DFT results

Compound; Space group; Method; Calculated band-gap energy [eV]
Ga2AlP3; No. 9; DFT (LDA); 1.54